Computed values

hexagonal ordered GaTe0.5S0.5 (P6_3mc, hexagonal) by rVV10 → formation energy -0.47 eV per atom
tetragonal MoRu2Si (P4/mmm, tetragonal) by DFT-PBEsol → formation energy -0.40 eV per atom
Li2Mn3Te4 (Cm) by DFT-PBEsol → formation energy -0.19 eV per atom
monoclinic ordered Zr0.75Ti0.25Se3 (Cm, monoclinic) by MACE-MPA-0 (machine-learned potential) (remark: doubtful: it includes the strain energy of another functional's geometry) → formation energy -0.98 eV per atom
tetragonal AlCuNi2Te4 (I-4, tetragonal) by DFT (LDA) (remark: doubtful: it includes the strain energy of another functional's geometry) → formation energy 0.02 eV per atom
orthorhombic NiTi (Cmcm, orthorhombic) by DFT-HSE06 (remark: doubtful: it includes the strain energy of another functional's geometry) → formation energy -0.36 eV per atom [observed: NiTi (phase not stated): formation enthalpy -15.9 kcal/mol (298 K)]
HfPtPd2 (I4/mmm) by DFT-HSE06 (remark: doubtful: it includes the strain energy of another functional's geometry) → formation energy -1.04 eV per atom
SiAsS (P-1), sheet, 1 layer by MACE-MPA-0+D3(BJ) (machine-learned potential) → formation energy -0.22 eV per atom
hexagonal Ni6Si4Ti (P-6m2, hexagonal) by DFT-PBEsol → formation energy -0.67 eV per atom
monoclinic BaCa4Se2Te3 (Cm, monoclinic) by r2SCAN+SOC (remark: doubtful: it includes the strain energy of another functional's geometry) → formation energy -2.06 eV per atom
monoclinic GaIn5N6 (Cm, monoclinic) by PET-OMAD-S (machine-learned potential) → formation energy -0.09 eV per atom
rhombohedral CoIr3La2 (R-3m, rhombohedral) by DFT-r2SCAN → formation energy -0.57 eV per atom
hexagonal Al5InN6Zr12 (P-62m, hexagonal) by DFT-r2SCAN → formation energy -1.23 eV per atom
tetragonal Mo2Ti3Zn (P4/mmm, tetragonal) by PET-OMat-S (machine-learned potential) → formation energy -0.14 eV per atom
monoclinic Co2NbTe3 (P2_1/m, monoclinic) by MACE-MPA-0 (machine-learned potential) (remark: doubtful: it includes the strain energy of another functional's geometry) → formation energy -0.31 eV per atom
trigonal Br6Li2Ru (P-31m, trigonal) by OFR2 (remark: doubtful: it includes the strain energy of another functional's geometry) → formation energy -1.06 eV per atom
Y3Ru2Zn (P4/mmm) by PET-MAD-S 1.6 (machine-learned potential) → formation energy -0.42 eV per atom
hexagonal Pd2Sn3 (P6_3/mmc, hexagonal) by DFT (LDA) → formation energy -0.50 eV per atom
tetragonal LaPSc (I4/mmm, tetragonal) by DFT-PBEsol → formation energy -1.09 eV per atom
tetragonal AsB4Ge4P3Si4 (P-4, tetragonal) by PET-OMat-S (machine-learned potential) → formation energy -0.05 eV per atom
BiSbSSe2 (P2/m) by MS1 (remark: doubtful: it includes the strain energy of another functional's geometry) → formation energy -0.25 eV per atom
tetragonal Ir8Nb (I4/mmm, tetragonal) by DFT-PBEsol → formation energy -0.23 eV per atom
hexagonal Al3Nb2Ru (P6_3/mmc, hexagonal) by MACE-MPA-0 (machine-learned potential) → formation energy -0.48 eV per atom
rhombohedral Co3Fe3Mn (R3m, rhombohedral) by DFT-r2SCAN (remark: doubtful) → formation energy 0.08 eV per atom
TaTiMoAl8Ni (P3m1) by optB88-vdW (remark: doubtful: it includes the strain energy of another functional's geometry) → formation energy -0.26 eV per atom
monoclinic HfSbTe4 (C2/m, monoclinic) by rVV10 → formation energy -0.37 eV per atom
monoclinic Ba2Ga2Ge2PbPt2Sn (C2, monoclinic) by DFT-PBEsol → formation energy -0.66 eV per atom
orthorhombic CaP4Sr2 (Fdd2, orthorhombic) by MACE-MPA-0 (machine-learned potential) → formation energy -0.93 eV per atom
Pb2SSe (I41/amd) by r2SCAN+rVV10 → formation energy -0.70 eV per atom
monoclinic As4GePbTe8 (Cm, monoclinic) by PET-OMat-S (machine-learned potential) (remark: doubtful: it includes the strain energy of another functional's geometry) → formation energy -0.06 eV per atom
rhombohedral C4HfMoZr2 (R3m, rhombohedral) by DFT-r2SCAN → formation energy -0.81 eV per atom
triclinic CuO8P2Zn2 (P-1, triclinic) by r2SCAN+D3(BJ) → formation energy -2.01 eV per atom